Relaxed structures from a DFT study of Mn substituting for Si at the coincidence interface of Si-terminated CoSi2(111) with Ta-terminated WC-type TaN(0001)

They can include metastable forms and reference structures, such as a clean host or a free molecule. Learned potentials proposed many of the starting structures, and made any amorphous part.

A periodic cell (Co35MnN36Si69Ta48, net moment 3.8 μB), relaxed in r2SCAN with the first 45 atoms held:
189
Lattice="9.3964 3.255 0 -7.5171 6.51 0 -0.1639 0.9145 26.5371" pbc="T T T"
Si 1.687 0.742 0.128
Si -0.131 4.011 0.103
Si 3.576 4.045 0.129
Si 7.318 3.988 0.099
Si -3.946 4.058 0.101
Si -2.024 7.272 0.135
Si 1.707 7.274 0.096
N 1.868 2.199 21.622
N -0.972 2.737 21.575
N 6.531 3.838 21.599
N 3.727 4.382 21.619
N 0.939 4.903 21.608
N -1.88 5.462 21.583
N -4.708 6.033 21.604
N 5.61 6.568 21.572
N -2.832 8.194 21.626
N 2.803 7.103 21.67
N -0.011 7.632 21.677
N 1.852 9.805 21.669
Ta 0.573 3.221 23.025
Ta 5.259 4.99 23.018
Ta -3.072 6.56 23.031
Ta -2.212 3.837 23.082
Ta 8.086 4.396 23.073
Ta 2.438 5.461 23.113
Ta -0.325 5.97 23.085
Ta -5.94 7.055 23.11
Ta 4.397 7.661 23.074
Ta -1.253 8.77 23.114
Ta 3.425 2.756 23.169
Ta 1.547 8.18 23.328
Si 5.187 3.729 25.204
Si 1.699 3.808 25.207
Si 3.328 7.011 25.234
Si -0.369 7.232 25.238
Si -4.138 7.261 25.209
Si 1.672 10.322 25.232
Si -2.219 3.852 25.54
Co -0.35 2.758 25.626
Co -2.204 6.015 25.647
Co 5.301 6.028 25.629
Co -5.937 5.936 25.697
Co 1.456 6.027 25.702
Co -0.284 9.345 25.703
Co 3.421 2.764 26.134
Si -0.178 1.842 1.575
Si -5.812 5.097 1.585
Si -2.043 5.108 1.582
Si 1.697 5.109 1.589
Si 5.458 5.116 1.575
Si -0.164 8.368 1.589
Si 3.586 1.851 1.792
Co -3.926 4.022 2.346
Co -0.178 4.012 2.35
Co 7.34 4.032 2.346
Co 1.672 0.743 2.379
Co 3.583 4.06 2.382
Co -2.015 7.26 2.387
Co 1.706 7.275 2.354
Si -2.056 2.939 3.159
Si 1.695 2.936 3.156
Si 5.473 2.947 3.155
Si -3.928 6.181 3.154
Si -0.15 6.171 3.165
Si 3.589 6.217 3.158
Si 1.679 9.435 3.163
Si 1.699 0.761 4.685
Si -3.934 4.02 4.666
Si -0.181 4.023 4.673
Si 3.579 4.021 4.689
Si 7.342 4.034 4.67
Si -2.046 7.282 4.694
Si 1.698 7.274 4.678
Co 1.694 2.93 5.442
Co 5.471 2.95 5.44
Co -3.924 6.192 5.436
Co 3.582 6.188 5.446
Co -2.059 2.948 5.461
Co -0.176 6.188 5.463
Co 1.694 9.447 5.454
Si -0.187 1.853 6.22
Si 3.588 1.857 6.199
Si -2.053 5.11 6.248
Si 1.702 5.1 6.217
Si 5.464 5.114 6.237
Si -0.179 8.364 6.231
Si 3.587 8.362 6.179
Si 1.684 2.928 7.731
Si 5.474 2.962 7.728
Si -3.904 6.205 7.721
Si 3.575 6.157 7.741
Si 1.698 9.443 7.746
Si -2.082 2.962 7.759
Si -0.185 6.185 7.762
Co -0.226 1.865 8.543
Co 3.616 1.883 8.482
Co 1.695 5.075 8.528
Co 3.633 8.336 8.462
Co -0.198 8.36 8.546
Co -2.059 5.125 8.592
Co 5.451 5.115 8.57
Si -5.787 7.287 9.14
Si 1.724 7.274 9.197
Si 7.311 4.011 9.319
Si -3.907 4.018 9.352
Si -0.188 4.034 9.353
Si 3.574 4.021 9.367
Si -2.079 7.292 9.384
Si 3.636 8.337 10.703
Mn 3.559 1.841 10.837
Si -0.245 1.865 10.788
Si 1.697 5.108 10.779
Si 5.433 5.117 10.835
Si -0.207 8.373 10.793
Si -2.057 5.126 10.856
Co -5.926 7.246 11.349
Co 1.77 7.335 11.453
Co 7.214 3.918 11.774
Co -0.195 4.11 11.809
Co 3.515 4.157 11.836
Co -3.82 3.963 11.859
Co -2.096 7.178 11.991
Si -0.022 6.365 12.093
Si -1.973 2.764 12.238
Si 1.691 2.813 12.225
Si 5.289 2.924 12.162
Si 3.603 6.327 12.185
Si 1.734 9.506 12.245
Si -4.219 6.172 12.263
Ta 5.328 4.942 14.134
Ta 3.437 2.78 14.27
Ta 8.122 4.36 14.336
Ta 2.459 5.449 14.321
Ta -5.968 7.114 14.261
Ta 4.398 7.669 14.347
Ta 0.547 3.308 14.417
Ta -2.209 3.903 14.415
Ta 1.555 8.102 14.363
Ta -1.205 8.684 14.36
Ta -0.377 5.976 14.454
Ta -3.099 6.58 14.45
N 3.747 4.38 15.738
N 1.868 2.218 15.787
N -0.984 2.746 15.847
N 6.559 3.846 15.769
N -4.719 6.023 15.819
N 5.605 6.56 15.79
N 2.81 7.072 15.818
N -2.816 8.201 15.837
N 1.869 9.792 15.79
N 0.922 4.909 15.873
N -1.911 5.479 15.917
N -0.005 7.627 15.869
Ta 3.432 2.758 17.242
Ta 5.303 4.924 17.214
Ta -5.971 7.095 17.249
Ta 0.61 3.289 17.278
Ta -2.219 3.833 17.283
Ta 8.124 4.377 17.256
Ta 2.493 5.463 17.26
Ta -0.325 6.008 17.311
Ta -3.157 6.563 17.294
Ta 4.36 7.636 17.259
Ta 1.554 8.178 17.281
Ta -1.268 8.73 17.271
N 1.868 2.206 18.713
N -0.962 2.744 18.719
N 6.554 3.842 18.703
N 3.741 4.381 18.703
N 0.931 4.922 18.728
N -1.895 5.467 18.734
N -4.725 6.012 18.718
N 5.61 6.549 18.704
N 2.799 7.095 18.732
N -0.01 7.643 18.744
N -2.837 8.193 18.725
N 1.861 9.802 18.726
Ta 5.3 4.923 20.146
Ta 3.427 2.756 20.18
Ta 0.612 3.291 20.163
Ta -2.213 3.837 20.161
Ta 8.119 4.372 20.17
Ta 2.491 5.469 20.184
Ta -0.321 6.01 20.19
Ta -3.15 6.559 20.169
Ta -5.973 7.094 20.181
Ta 4.36 7.645 20.172
Ta 1.549 8.18 20.231
Ta -1.27 8.722 20.187

A periodic cell (Co35MnN36Si69Ta48, net moment 4.1 μB), relaxed in r2SCAN with the first 45 atoms held:
189
Lattice="9.3964 3.255 0 -7.5171 6.51 0 -0.1639 0.9145 26.5371" pbc="T T T"
Si 1.687 0.742 0.128
Si -0.131 4.011 0.103
Si 3.576 4.045 0.129
Si 7.318 3.988 0.099
Si -3.946 4.058 0.101
Si -2.024 7.272 0.135
Si 1.707 7.274 0.096
N 1.868 2.199 21.622
N -0.972 2.737 21.575
N 6.531 3.838 21.599
N 3.727 4.382 21.619
N 0.939 4.903 21.608
N -1.88 5.462 21.583
N -4.708 6.033 21.604
N 5.61 6.568 21.572
N -2.832 8.194 21.626
N 2.803 7.103 21.67
N -0.011 7.632 21.677
N 1.852 9.805 21.669
Ta 0.573 3.221 23.025
Ta 5.259 4.99 23.018
Ta -3.072 6.56 23.031
Ta -2.212 3.837 23.082
Ta 8.086 4.396 23.073
Ta 2.438 5.461 23.113
Ta -0.325 5.97 23.085
Ta -5.94 7.055 23.11
Ta 4.397 7.661 23.074
Ta -1.253 8.77 23.114
Ta 3.425 2.756 23.169
Ta 1.547 8.18 23.328
Si 5.187 3.729 25.204
Si 1.699 3.808 25.207
Si 3.328 7.011 25.234
Si -0.369 7.232 25.238
Si -4.138 7.261 25.209
Si 1.672 10.322 25.232
Si -2.219 3.852 25.54
Co -0.35 2.758 25.626
Co -2.204 6.015 25.647
Co 5.301 6.028 25.629
Co -5.937 5.936 25.697
Co 1.456 6.027 25.702
Co -0.284 9.345 25.703
Co 3.421 2.764 26.134
Si -0.167 1.839 1.576
Si -5.799 5.096 1.587
Si -2.03 5.104 1.582
Si 1.71 5.105 1.59
Si 5.471 5.113 1.577
Si -0.153 8.364 1.59
Si 3.603 1.847 1.793
Co -3.911 4.02 2.349
Co 7.352 4.026 2.346
Co 1.686 0.743 2.381
Co -0.162 4.007 2.351
Co 3.599 4.056 2.385
Co -2 7.254 2.391
Co 1.721 7.272 2.355
Si -2.038 2.934 3.159
Si 1.715 2.933 3.166
Si 5.489 2.94 3.162
Si -3.913 6.18 3.162
Si -0.132 6.166 3.164
Si 3.606 6.214 3.16
Si 1.696 9.433 3.162
Si -3.904 4.016 4.671
Si -0.147 4.009 4.676
Si 3.614 4.016 4.695
Si 7.368 4.023 4.669
Si -5.784 7.266 4.688
Si -2.015 7.269 4.698
Si 1.731 7.269 4.679
Co 1.727 9.444 5.45
Co -2.03 2.936 5.46
Co 1.736 2.925 5.456
Co 5.501 2.934 5.45
Co -3.893 6.186 5.45
Co -0.139 6.175 5.458
Co 3.615 6.185 5.45
Si -0.148 1.849 6.218
Si 3.624 1.847 6.221
Si -2.015 5.099 6.245
Si 1.741 5.095 6.229
Si 5.495 5.101 6.238
Si -0.141 8.35 6.223
Si 3.617 8.356 6.191
Si 1.746 2.929 7.749
Si 5.529 2.943 7.74
Si -3.853 6.196 7.741
Si 3.627 6.161 7.747
Si 1.749 9.427 7.741
Si -2.036 2.945 7.757
Si -0.128 6.169 7.756
Co -0.174 1.863 8.536
Co 3.671 1.861 8.536
Co 1.754 5.09 8.542
Co -0.131 8.337 8.517
Co 3.673 8.329 8.482
Co -2.006 5.104 8.581
Co 5.5 5.096 8.566
Si -5.767 7.269 9.114
Si -3.857 4.003 9.346
Si -0.128 4.031 9.345
Si 3.623 4.008 9.334
Si 7.375 3.977 9.347
Si 1.768 7.275 9.305
Si -1.993 7.266 9.387
Si 3.714 8.331 10.724
Si 3.62 1.815 10.788
Si -0.166 1.872 10.782
Si -2.001 5.109 10.845
Si 1.787 5.09 10.797
Si 5.522 5.085 10.82
Mn -0.125 8.361 10.877
Co -5.807 7.275 11.315
Co 1.947 7.285 11.631
Co -3.758 3.945 11.843
Co 3.59 4.031 11.775
Co 7.291 3.972 11.82
Co -0.114 4.107 11.769
Co -2.091 7.139 11.972
Si 0.048 6.331 12.096
Si 1.743 2.796 12.23
Si 5.37 2.884 12.16
Si 3.736 6.193 12.16
Si 1.843 9.535 12.226
Si -1.875 2.797 12.256
Si -4.159 6.168 12.266
Ta 5.318 4.936 14.138
Ta 3.445 2.786 14.295
Ta 8.127 4.37 14.341
Ta 2.433 5.446 14.283
Ta -5.955 7.124 14.268
Ta 4.368 7.668 14.308
Ta 1.527 8.117 14.334
Ta 0.539 3.312 14.404
Ta -2.234 3.901 14.429
Ta -1.209 8.678 14.363
Ta -0.399 5.976 14.458
Ta -3.11 6.581 14.469
N 3.739 4.389 15.737
N 1.864 2.224 15.789
N -0.99 2.749 15.845
N 6.554 3.849 15.768
N -4.731 6.019 15.815
N 5.588 6.563 15.784
N 2.787 7.077 15.795
N -2.823 8.203 15.845
N 1.863 9.794 15.789
N 0.911 4.912 15.863
N -1.921 5.477 15.926
N -0.013 7.624 15.871
Ta 3.426 2.761 17.247
Ta 5.296 4.928 17.212
Ta 2.486 5.466 17.249
Ta -5.978 7.096 17.248
Ta 4.349 7.636 17.248
Ta 0.605 3.291 17.275
Ta -2.226 3.834 17.286
Ta 8.119 4.378 17.255
Ta -0.332 6.009 17.31
Ta -3.165 6.563 17.299
Ta 1.547 8.179 17.273
Ta -1.273 8.732 17.273
N 1.864 2.208 18.714
N -0.966 2.745 18.719
N 6.55 3.843 18.703
N 3.735 4.384 18.701
N 0.928 4.924 18.725
N -1.9 5.467 18.736
N -4.732 6.011 18.716
N 5.603 6.55 18.702
N 2.794 7.096 18.726
N -0.014 7.643 18.743
N -2.841 8.194 18.727
N 1.857 9.802 18.725
Ta 5.297 4.924 20.145
Ta 3.424 2.757 20.181
Ta 0.61 3.292 20.162
Ta -2.216 3.838 20.161
Ta 8.117 4.372 20.17
Ta 2.489 5.47 20.181
Ta -0.323 6.01 20.19
Ta -3.153 6.559 20.17
Ta -5.976 7.094 20.181
Ta 4.357 7.645 20.169
Ta 1.547 8.18 20.228
Ta -1.272 8.722 20.187

A periodic cell (Co35MnN36Si69Ta48, net moment 4.6 μB), relaxed in r2SCAN with the first 45 atoms held:
189
Lattice="9.3964 3.255 0 -7.5171 6.51 0 -0.1639 0.9145 26.5371" pbc="T T T"
Si 1.687 0.742 0.128
Si -0.131 4.011 0.103
Si 3.576 4.045 0.129
Si 7.318 3.988 0.099
Si -3.946 4.058 0.101
Si -2.024 7.272 0.135
Si 1.707 7.274 0.096
N 1.868 2.199 21.622
N -0.972 2.737 21.575
N 6.531 3.838 21.599
N 3.727 4.382 21.619
N 0.939 4.903 21.608
N -1.88 5.462 21.583
N -4.708 6.033 21.604
N 5.61 6.568 21.572
N -2.832 8.194 21.626
N 2.803 7.103 21.67
N -0.011 7.632 21.677
N 1.852 9.805 21.669
Ta 0.573 3.221 23.025
Ta 5.259 4.99 23.018
Ta -3.072 6.56 23.031
Ta -2.212 3.837 23.082
Ta 8.086 4.396 23.073
Ta 2.438 5.461 23.113
Ta -0.325 5.97 23.085
Ta -5.94 7.055 23.11
Ta 4.397 7.661 23.074
Ta -1.253 8.77 23.114
Ta 3.425 2.756 23.169
Ta 1.547 8.18 23.328
Si 5.187 3.729 25.204
Si 1.699 3.808 25.207
Si 3.328 7.011 25.234
Si -0.369 7.232 25.238
Si -4.138 7.261 25.209
Si 1.672 10.322 25.232
Si -2.219 3.852 25.54
Co -0.35 2.758 25.626
Co -2.204 6.015 25.647
Co 5.301 6.028 25.629
Co -5.937 5.936 25.697
Co 1.456 6.027 25.702
Co -0.284 9.345 25.703
Co 3.421 2.764 26.134
Si -0.172 1.843 1.574
Si -5.807 5.101 1.585
Si -2.036 5.109 1.58
Si 1.704 5.111 1.587
Si 5.463 5.118 1.575
Si -0.161 8.37 1.588
Si 3.592 1.851 1.792
Co -3.919 4.026 2.343
Co -0.167 4.014 2.348
Co 7.345 4.033 2.344
Co 1.677 0.747 2.381
Co 3.59 4.06 2.381
Co -2.009 7.259 2.387
Co 1.711 7.279 2.351
Si -2.046 2.942 3.149
Si 3.595 6.221 3.148
Si 1.704 2.938 3.162
Si 5.481 2.946 3.152
Si -3.922 6.185 3.158
Si -0.142 6.174 3.162
Si 1.685 9.439 3.163
Si 1.711 0.766 4.688
Si -3.922 4.028 4.662
Si -0.159 4.026 4.67
Si 3.595 4.024 4.687
Si 7.352 4.037 4.665
Si -2.035 7.278 4.693
Si 1.709 7.283 4.672
Co 5.485 2.943 5.436
Co -2.041 2.957 5.444
Co -3.916 6.197 5.445
Co 3.59 6.194 5.43
Co 1.718 2.935 5.453
Co -0.159 6.191 5.457
Co 1.703 9.454 5.453
Si -0.17 1.863 6.214
Si 3.607 1.859 6.216
Si -2.036 5.117 6.242
Si 1.718 5.108 6.22
Si 5.479 5.117 6.203
Si -0.163 8.363 6.231
Si 3.594 8.364 6.18
Si 1.719 2.938 7.744
Si -2.054 2.977 7.737
Si 5.501 2.959 7.722
Si -3.883 6.22 7.731
Si 3.592 6.173 7.721
Si 1.712 9.45 7.745
Si -0.159 6.188 7.756
Co -0.205 1.882 8.534
Co 3.644 1.891 8.532
Co 1.717 5.089 8.533
Co 5.478 5.121 8.496
Co 3.649 8.342 8.464
Co -0.169 8.359 8.548
Co -2.04 5.135 8.581
Si -5.793 7.281 9.101
Si 1.754 7.282 9.223
Si 7.328 4.021 9.342
Si -3.884 4.009 9.366
Si -0.17 4.046 9.353
Si 3.61 4.053 9.364
Si -2.037 7.294 9.36
Si 3.674 8.36 10.714
Si -0.21 1.872 10.784
Si 3.584 1.873 10.783
Si 1.717 5.094 10.791
Si -2.031 5.151 10.839
Si -0.147 8.363 10.787
Mn 5.491 5.121 10.858
Co -5.839 7.305 11.3
Co 1.838 7.311 11.497
Co 7.33 3.859 11.838
Co -0.196 4.116 11.805
Co 3.489 4.071 11.845
Co -2.101 7.24 11.919
Co -3.756 4.067 11.963
Si 0 6.376 12.104
Si 1.689 2.807 12.237
Si 5.328 2.956 12.167
Si 3.69 6.278 12.154
Si 1.86 9.512 12.236
Si -1.944 2.74 12.253
Si -4.205 6.264 12.259
Ta 5.321 4.938 14.108
Ta 3.437 2.779 14.298
Ta 8.133 4.352 14.343
Ta 2.448 5.458 14.298
Ta -5.954 7.124 14.279
Ta 4.379 7.674 14.344
Ta 0.541 3.309 14.421
Ta -2.213 3.897 14.433
Ta -3.101 6.563 14.449
Ta 1.541 8.115 14.354
Ta -1.213 8.674 14.365
Ta -0.386 5.974 14.455
N 3.742 4.385 15.732
N 1.867 2.222 15.799
N 6.555 3.844 15.764
N -4.721 6.022 15.823
N 5.597 6.558 15.785
N 2.797 7.075 15.812
N -2.819 8.193 15.843
N 1.868 9.79 15.798
N -0.984 2.743 15.851
N 0.917 4.91 15.872
N -1.914 5.47 15.923
N -0.009 7.623 15.872
Ta 3.43 2.758 17.247
Ta 5.299 4.924 17.211
Ta 0.608 3.289 17.282
Ta -2.223 3.83 17.287
Ta 8.122 4.375 17.258
Ta 2.49 5.463 17.255
Ta -0.328 6.007 17.312
Ta -3.16 6.561 17.297
Ta -5.973 7.094 17.255
Ta 4.355 7.634 17.257
Ta 1.551 8.177 17.281
Ta -1.271 8.728 17.272
N 1.867 2.206 18.717
N -0.964 2.743 18.721
N 6.552 3.841 18.703
N 3.739 4.381 18.702
N 0.93 4.922 18.728
N -1.898 5.466 18.736
N -4.727 6.011 18.719
N 5.606 6.547 18.704
N 2.796 7.094 18.731
N -0.012 7.642 18.745
N -2.839 8.192 18.727
N 1.859 9.801 18.728
Ta 5.298 4.923 20.145
Ta 3.426 2.756 20.181
Ta 0.611 3.29 20.164
Ta -2.215 3.837 20.162
Ta 8.117 4.371 20.171
Ta 2.49 5.469 20.183
Ta -0.322 6.01 20.191
Ta -3.151 6.558 20.17
Ta -5.974 7.093 20.183
Ta 4.359 7.644 20.172
Ta 1.548 8.179 20.231
Ta -1.271 8.721 20.188

A slab (Co35MnN36Si69Ta48, net moment 2.3 μB), relaxed in r2SCAN with the first 45 atoms held:
189
Lattice="9.3964 3.255 0 -7.5171 6.51 0 0 0 37.41" pbc="T T F"
N -0.974 2.744 13.722
N -3.788 3.32 13.722
N 6.529 3.841 13.749
N 0.934 4.908 13.749
N -1.882 5.469 13.722
N -4.71 6.039 13.749
N -0.03 0.044 13.817
N 4.682 1.687 13.768
N 1.865 2.205 13.768
N 3.722 4.386 13.768
N 2.799 7.108 13.817
N -0.016 7.635 13.817
Ta -1.312 1.146 15.223
Ta 0.571 3.227 15.17
Ta -2.215 3.844 15.227
Ta -5.002 4.412 15.223
Ta 5.255 4.995 15.17
Ta -0.329 5.974 15.223
Ta -3.073 6.565 15.17
Ta 1.574 0.55 15.258
Ta 6.261 2.263 15.258
Ta 3.423 2.759 15.314
Ta 2.434 5.465 15.258
Ta 1.544 8.184 15.473
Si -0.207 0.553 17.38
Si 5.188 3.728 17.352
Si 1.702 3.803 17.352
Si 3.328 7.006 17.38
Si -0.368 7.228 17.38
Si -4.138 7.257 17.352
Si -2.215 3.844 17.686
Co -0.345 2.753 17.779
Co 7.234 2.831 17.846
Co -5.937 5.933 17.846
Co -2.204 6.009 17.779
Co 1.456 6.023 17.846
Co 5.302 6.026 17.779
Co 3.423 2.759 18.279
Si 1.526 1.652 18.813
Si -0.294 4.922 18.784
Si 7.155 4.897 18.784
Si -4.108 4.968 18.784
Si 3.413 4.956 18.813
Si -2.187 8.18 18.813
Si 1.544 8.184 18.778
Ta 1.543 0.589 6.506
Ta -1.275 1.131 6.505
Ta 6.243 2.217 6.506
Ta 3.423 2.76 6.504
Ta 0.605 3.302 6.502
Ta -2.215 3.845 6.5
Ta -5.035 4.388 6.505
Ta 5.302 4.929 6.502
Ta 2.483 5.473 6.506
Ta -0.335 6.016 6.505
Ta -3.155 6.558 6.502
Ta 1.544 8.185 6.511
N -0.022 0.045 7.985
N 4.677 1.676 7.98
N 1.858 2.216 7.98
N -0.962 2.758 7.977
N -3.782 3.303 7.977
N 6.555 3.844 7.98
N 3.735 4.387 7.98
N 0.918 4.93 7.98
N -1.901 5.473 7.977
N -4.721 6.015 7.98
N 2.795 7.101 7.985
N -0.02 7.643 7.985
Ta 1.543 0.589 9.412
Ta -1.275 1.13 9.409
Ta 6.243 2.216 9.412
Ta 3.423 2.759 9.409
Ta 0.605 3.301 9.405
Ta -2.215 3.844 9.401
Ta -5.036 4.388 9.409
Ta 5.301 4.929 9.405
Ta 2.483 5.473 9.412
Ta -0.334 6.016 9.409
Ta -3.154 6.558 9.405
Ta 1.544 8.184 9.424
N -0.024 0.041 10.88
N 4.678 1.679 10.866
N 1.86 2.213 10.866
N -0.964 2.755 10.858
N -3.784 3.306 10.857
N 6.554 3.842 10.863
N 3.732 4.386 10.866
N 0.92 4.93 10.862
N -1.896 5.473 10.857
N -4.722 6.017 10.863
N 2.793 7.104 10.88
N -0.017 7.643 10.88
Ta 1.541 0.589 12.331
Ta -1.28 1.123 12.32
Ta 6.244 2.214 12.331
Ta 3.423 2.759 12.331
Ta 0.607 3.297 12.304
Ta -2.215 3.844 12.299
Ta -5.039 4.396 12.32
Ta 5.297 4.929 12.304
Ta 2.485 5.475 12.331
Ta -0.325 6.014 12.321
Ta -3.152 6.562 12.304
Ta 1.544 8.184 12.376
Si -0.339 2.747 20.259
Si 7.189 2.76 20.268
Si -5.973 6.007 20.268
Si -2.201 6.014 20.259
Si 1.541 6.017 20.269
Si 5.297 6.022 20.259
Si 3.425 2.757 20.474
Co -4.089 4.934 21.026
Co -0.331 4.921 21.027
Co 7.175 4.928 21.026
Co 1.545 8.183 21.041
Co 1.509 1.653 21.074
Co 3.425 4.968 21.074
Co -2.178 8.161 21.073
Si -0.365 0.577 21.849
Si -2.214 3.842 21.813
Si -0.31 7.078 21.849
Si 3.429 7.128 21.849
Si 1.538 3.845 21.852
Si 5.309 3.846 21.852
Si -4.092 7.089 21.852
Si -4.087 4.933 23.342
Si -0.326 4.921 23.343
Si 7.179 4.926 23.342
Si 1.548 1.667 23.382
Si 3.425 4.93 23.382
Si -2.205 8.182 23.381
Si 1.549 8.182 23.366
Co -0.344 0.593 24.144
Co -2.211 3.841 24.087
Co -0.329 7.082 24.144
Co 3.44 7.105 24.145
Co 1.546 3.838 24.152
Co 5.304 3.844 24.151
Co -4.085 7.096 24.152
Si 7.182 2.745 24.893
Si -0.33 2.756 24.905
Si 3.428 2.755 24.912
Si -5.977 6.02 24.894
Si -2.21 6.011 24.906
Si 1.559 6.013 24.894
Si 5.306 6.009 24.906
Si -2.208 3.839 26.306
Si -0.345 0.597 26.44
Si 1.554 3.821 26.446
Si 5.294 3.846 26.445
Si -4.071 7.105 26.446
Si -0.33 7.071 26.44
Si 3.452 7.104 26.441
Co 7.169 2.707 27.196
Co -0.384 2.789 27.244
Co 3.431 2.754 27.231
Co -2.209 5.942 27.245
Co 1.603 6.013 27.198
Co 5.368 6.039 27.246
Co -5.994 6.05 27.199
Si 7.188 4.8 27.916
Si -4.191 4.986 27.918
Si -0.22 4.983 27.917
Si 1.537 1.687 27.999
Si 3.454 4.926 28.001
Si -2.215 8.157 27.998
Si 1.552 8.178 27.963
Mn -2.206 3.838 28.808
Si 3.432 2.753 29.532
Si 7.186 2.775 29.519
Si -5.941 6 29.521
Si 1.535 5.992 29.521
Si -0.228 2.701 29.578
Si 5.215 5.949 29.577
Si -2.211 6.122 29.577
Co -4.044 4.893 30.194
Co -0.373 4.904 30.192
Co 7.196 4.971 30.19
Co 1.553 8.178 30.241
Co 1.575 1.647 30.316
Co 3.403 4.913 30.32
Co -2.2 8.208 30.317
Si -0.338 0.546 30.891
Si 5.329 3.836 30.934
Si 1.545 3.856 30.936
Si -4.098 7.079 30.936
Si -0.289 7.103 30.89
Si 3.405 7.123 30.894

A slab (Co35MnN36Si69Ta48, net moment 2.6 μB), relaxed in r2SCAN with the first 45 atoms held:
189
Lattice="9.3964 3.255 0 -7.5171 6.51 0 0 0 37.41" pbc="T T F"
N -0.974 2.744 13.722
N -3.788 3.32 13.722
N 6.529 3.841 13.749
N 0.934 4.908 13.749
N -1.882 5.469 13.722
N -4.71 6.039 13.749
N -0.03 0.044 13.817
N 4.682 1.687 13.768
N 1.865 2.205 13.768
N 3.722 4.386 13.768
N 2.799 7.108 13.817
N -0.016 7.635 13.817
Ta -1.312 1.146 15.223
Ta 0.571 3.227 15.17
Ta -2.215 3.844 15.227
Ta -5.002 4.412 15.223
Ta 5.255 4.995 15.17
Ta -0.329 5.974 15.223
Ta -3.073 6.565 15.17
Ta 1.574 0.55 15.258
Ta 6.261 2.263 15.258
Ta 3.423 2.759 15.314
Ta 2.434 5.465 15.258
Ta 1.544 8.184 15.473
Si -0.207 0.553 17.38
Si 5.188 3.728 17.352
Si 1.702 3.803 17.352
Si 3.328 7.006 17.38
Si -0.368 7.228 17.38
Si -4.138 7.257 17.352
Si -2.215 3.844 17.686
Co -0.345 2.753 17.779
Co 7.234 2.831 17.846
Co -5.937 5.933 17.846
Co -2.204 6.009 17.779
Co 1.456 6.023 17.846
Co 5.302 6.026 17.779
Co 3.423 2.759 18.279
Si 1.526 1.652 18.813
Si -0.294 4.922 18.784
Si 7.155 4.897 18.784
Si -4.108 4.968 18.784
Si 3.413 4.956 18.813
Si -2.187 8.18 18.813
Si 1.544 8.184 18.778
Ta 1.543 0.589 6.506
Ta -1.275 1.131 6.505
Ta 6.243 2.217 6.506
Ta 3.423 2.76 6.504
Ta 0.605 3.302 6.502
Ta -2.215 3.845 6.5
Ta -5.035 4.388 6.505
Ta 5.302 4.929 6.502
Ta 2.483 5.473 6.506
Ta -0.335 6.016 6.505
Ta -3.155 6.558 6.502
Ta 1.544 8.185 6.511
N -0.022 0.045 7.984
N 4.677 1.676 7.98
N 1.858 2.216 7.98
N -0.962 2.758 7.977
N -3.782 3.303 7.977
N 6.555 3.844 7.98
N 3.735 4.387 7.98
N 0.918 4.93 7.98
N -1.9 5.473 7.977
N -4.721 6.015 7.98
N 2.795 7.101 7.985
N -0.02 7.643 7.985
Ta 1.543 0.589 9.412
Ta -1.275 1.13 9.409
Ta 6.243 2.216 9.412
Ta 3.423 2.759 9.409
Ta 0.605 3.301 9.405
Ta -2.215 3.844 9.401
Ta -5.036 4.388 9.409
Ta 5.301 4.929 9.405
Ta 2.483 5.473 9.412
Ta -0.334 6.016 9.409
Ta -3.154 6.558 9.405
Ta 1.544 8.184 9.424
N -0.024 0.041 10.88
N 4.678 1.679 10.866
N 1.86 2.214 10.866
N -0.964 2.755 10.858
N -3.784 3.306 10.857
N 6.554 3.842 10.863
N 3.732 4.386 10.866
N 0.92 4.93 10.862
N -1.897 5.473 10.857
N -4.722 6.017 10.863
N 2.793 7.104 10.88
N -0.017 7.643 10.88
Ta 1.541 0.589 12.331
Ta -1.28 1.123 12.32
Ta 6.244 2.214 12.331
Ta 3.423 2.759 12.331
Ta 0.607 3.297 12.304
Ta -2.215 3.844 12.299
Ta -5.039 4.396 12.32
Ta 5.297 4.929 12.304
Ta 2.485 5.475 12.331
Ta -0.325 6.014 12.321
Ta -3.152 6.562 12.304
Ta 1.544 8.184 12.376
Si -0.34 2.749 20.259
Si 7.189 2.763 20.268
Si -5.973 6.006 20.268
Si -2.203 6.014 20.26
Si 1.538 6.017 20.268
Si 5.297 6.024 20.258
Si 3.423 2.759 20.471
Co -4.087 4.932 21.032
Co -0.336 4.92 21.032
Co 7.174 4.934 21.031
Co 1.544 8.183 21.037
Co 1.509 1.653 21.07
Co 3.423 4.969 21.07
Co -2.179 8.164 21.071
Si -0.363 0.577 21.843
Si -2.215 3.844 21.835
Si 1.536 3.846 21.844
Si 5.308 3.849 21.845
Si -4.093 7.091 21.846
Si -0.312 7.08 21.846
Si 3.428 7.128 21.844
Si 1.542 1.67 23.376
Si -4.089 4.931 23.354
Si -0.334 4.928 23.355
Si 3.425 4.936 23.378
Si 7.18 4.933 23.352
Si -2.209 8.18 23.379
Si 1.544 8.184 23.358
Co -0.343 0.587 24.132
Co -2.213 3.846 24.129
Co 1.545 3.844 24.134
Co 5.305 3.843 24.134
Co -4.091 7.096 24.135
Co -0.33 7.092 24.136
Co 3.428 7.107 24.135
Si -0.336 2.759 24.881
Si 3.425 2.757 24.891
Si 7.18 2.754 24.887
Si -5.975 6.016 24.887
Si -2.213 6.011 24.91
Si 1.549 6.013 24.887
Si 5.304 6.015 24.882
Si -0.335 0.586 26.434
Si -2.213 3.842 26.433
Si 1.546 3.844 26.439
Si 5.302 3.839 26.44
Si -4.091 7.099 26.435
Si -0.33 7.093 26.437
Si 3.431 7.1 26.441
Co -0.332 2.756 27.185
Co 3.423 2.756 27.194
Co 7.183 2.754 27.189
Co -5.973 6.013 27.189
Co -2.212 6.012 27.215
Co 1.552 6.013 27.191
Co 5.307 6.01 27.189
Si 1.548 1.669 27.971
Si -4.092 4.927 27.977
Si -0.33 4.926 27.978
Si 3.428 4.924 27.973
Si 7.186 4.926 27.965
Si -2.213 8.181 27.982
Si 1.544 8.18 27.97
Si -0.324 2.75 29.486
Si 3.419 2.769 29.491
Si 7.185 2.765 29.489
Si -5.98 6.008 29.488
Si 1.563 6.01 29.489
Si 5.297 6 29.489
Mn -2.211 6.011 29.581
Co 1.541 1.67 30.261
Co -4.115 4.908 30.262
Co -0.303 4.913 30.262
Co 3.427 4.926 30.271
Co 7.188 4.923 30.254
Co -2.216 8.21 30.267
Co 1.549 8.184 30.259
Si -0.335 0.585 30.904
Si -2.21 3.812 30.878
Si 1.559 3.831 30.918
Si 5.31 3.854 30.915
Si -4.118 7.109 30.881
Si -0.309 7.11 30.881
Si 3.414 7.091 30.917
